DFT results

1. TaMoS4 in P-3m1, bismuth at the sulfur position (site 1 of 4), 1 in every 24 substituted: rev-vdW-DF2 (remark: doubtful: it includes the strain energy of another functional's geometry) substitution energy 2.32 eV
2. SiGe in R-3m, carbon at the germanium position, -1% biaxial strain in the (0001) plane (cubic {111}), 1 in 14 substituted: DFT-PBEsol substitution energy 1.39 eV
3. BST50 (BaSrTi2O6) in Amm2, indium at the titanium position, 1 in every 6 substituted: DFT-PBEsol substitution energy 6.93 eV
4. La4BiSb3 in Pm-3m, Te substituting for Bi, 1 in 4: DFT (r2SCAN) substitution energy -1.61 eV
5. Tl2PdCl4 in P4/mmm, cadmium at the thallium position, 1 in every 8 substituted: PET-OMAD-S (machine-learned potential) substitution energy 0.56 eV
6. w-boron nitride, oxygen at the nitrogen position, 1 in every 18 substituted: PBEsol+D3(BJ) (remark: doubtful: it includes the strain energy of another functional's geometry) substitution energy 3.46 eV
7. Sc3AlN4 in Pm-3m, sulfur at the nitrogen position (next to 6 Sc), 1 in every 16 substituted: AM05 (remark: doubtful: it includes the strain energy of another functional's geometry) substitution energy 2.10 eV
8. HfTiC2 in R-3m, O substituting for C, 1 in 14: MACE-MPA-0 (machine-learned potential) substitution energy -4.09 eV